DFT results

Crystal & System & Theory & Remark & Result \\
\hline
a-Si$_{3}$N$_{4}$ slab terminated by NH$_{2}$ (4.3 nm⁻²) and NH (4.3 nm⁻²) & reaction [CHO2]* + Ru(EtCp)2 → EtCp* + [CHO2]Ru(EtCp) (Ru(EtCp)2 = bis(ethylcyclopentadienyl)ruthenium) at a full inhibitor layer of HCOOH (bound by HCOOH + NH2* → CHO2* + NH3; 4.3 per nm²), 1.16 nm² cell & HSE06-D3(BJ)//r2SCAN+rVV10 & not checked against measurements; a higher saddle may lie on the way; from a constrained structure, not a true saddle; its edge-sharing tetrahedra may be unusually reactive; one patch of a glass that a learned potential made; the slab has a lower form & TS energy relative to separated reactants 3.39 eV; surface reaction barrier starting from the adsorbed state 4.56 eV \\
bare Mo(110) & reaction Mo-[C5H13O2Si]* + MoO2Cl2 → Mo-MoOCl2(O[C5H13O2Si])* at a full inhibitor layer of trimethoxy(propyl)silane (bound by Si(nPr)(OMe)3 → SiC5H13O2* + CH2O* + ½ H2; 2.0 per nm²), 1.54 nm² cell & optB88-vdW//r2SCAN+rVV10 & not checked against measurements; the top may be a constrained point on the way into the layer & TS energy relative to separated reactants -0.74 eV \\
bare Cu(111) & reaction HfCp(NMe2)3 → Hf(C5H5)(NMe2)2* + NMe2* (HfCp(NMe2)3 = (cyclopentadienyl)tris(dimethylamido)hafnium) at a full inhibitor layer of benzotriazole (bound by benzotriazole → C6H4N3* + ½ H2; 4.7 per nm²), less one molecule per cell,, 1.48 nm² cell & optB88-vdW//r2SCAN+rVV10 & not checked against measurements; a surface atom is drawn up, over an unknown barrier; from a constrained structure, not a true saddle; the inhibitors move aside, over an unknown barrier & TS energy relative to separated reactants 1.83 eV; surface reaction barrier starting from the adsorbed state 2.88 eV; inhibitor-induced shift in transition-state energy (inhibited minus uninhibited surface, each at its best site) 2.23 eV \\
clean (0001) facet of Ru & reaction [C2F3O2]* + HfCp(NMe2)3 → NMe2* + [C2F3O2]Hf(C5H5)(NMe2)2* (HfCp(NMe2)3 = (cyclopentadienyl)tris(dimethylamido)hafnium) at a full inhibitor layer of CF3COOH (bound by CF3COOH → C2O2F3* + ½ H2; 6.3 per nm²), less one molecule per cell,, 1.57 nm² cell & rev-vdW-DF2//r2SCAN+rVV10 & not checked against measurements; from a constrained structure, not a true saddle & TS energy relative to separated reactants 4.37 eV \\
hydroxylated monoclinic ZrO2(-111), with 4.5 bridging OH per nm² & reaction [C4H11O3P]* + Ru(tmm)(CO)3 → [C4H11O3P]Ru(tmm)(CO)2* + CO (Ru(tmm)(CO)3 = tricarbonyl(trimethylenemethane)ruthenium) at a full inhibitor layer of butylphosphonic acid (bound by BuPO3H2 + OH* → PC4H10O3* + H2O; 4.5 per nm²), less one molecule per cell,, 1.33 nm² cell & optB88-vdW//r2SCAN+rVV10 & not checked against measurements; from a constrained structure, not a true saddle; the reference layer relaxed to a lower form & TS energy relative to separated reactants 1.56 eV; surface reaction barrier starting from the adsorbed state 2.33 eV \\
amorphous HfO$_{2}$ with 6.7 OH per 100 Å² of surface & reaction Hf(NMe2)4 → HfC8H24N4(H)* (in which the surface's O-H bond parts, with what it took from the surface in brackets; Hf(NMe2)4 = tetrakis(dimethylamido)hafnium) at a full inhibitor layer of ethanol (bound by EtOH + OH* → C2H5O* + H2O; 5.9 per nm²), 1.19 nm² cell & rev-vdW-DF2//r2SCAN+rVV10 & not checked against measurements; one patch of a glass that a learned potential made & TS energy relative to separated reactants 1.75 eV; surface reaction barrier starting from the adsorbed state 2.43 eV; inhibitor-induced shift in transition-state energy (inhibited minus uninhibited surface, each at its best site) 3.63 eV \\
hydrogenated amorphous silicon nitride (SiN:H) with 20% H (modelled as Si44N62H26) & reaction Si-N + H2 → Si-H + H-N of one molecule with one Si-N bond, at one 1.78 Å bond picked for a low product, with the attacked Si bonded to 4 N, and the leaving N to 3 Si at angles of 124° and 124° to the bond & r2SCAN on r2SCAN+rVV10 geometries & barely checked against measurements; the glass is a bond-switching model; other bonds change too; probably about 0.2 eV too low, to judge by coupled cluster on molecules & E(TS) − E(free molecule) − E(empty glass) 1.37 eV; activation energy relative to the molecule's lowest-energy state next to the bond 1.20 eV \\
amorphous SiO$_{2}$ with 4.1 OH per 100 Å² of surface & reaction O-H* + HfCp(NMe2)3 → O-Hf(C5H5)(NMe2)2* + HNMe2 (HfCp(NMe2)3 = (cyclopentadienyl)tris(dimethylamido)hafnium) at a full inhibitor layer of (dimethylamino)trimethylsilane (bound by SiMe3(NMe2) + H* → SiC3H9* + C2H7N; 2.8 per nm²), 1.45 nm² cell & ωB97M-V//r2SCAN+rVV10 & not checked against measurements; from a constrained structure, not a true saddle; one patch of a glass that a learned potential made; the slab has a lower form & TS energy relative to separated reactants 1.08 eV; surface reaction barrier starting from the adsorbed state 1.84 eV; inhibitor-induced shift in transition-state energy (inhibited minus uninhibited surface, each at its best site) 2.79 eV \\